DFT results

At the r²SCAN level, a neutral aluminum antisite on the arsenic site (next to 1 Al and 3 Ga) in trigonal GaAl5N3As3 (#156) (simulation box of 48 atoms) shows a mean density of states in a window of roughly ±0.4 eV centred on EF of 0.069 states/eV per atom.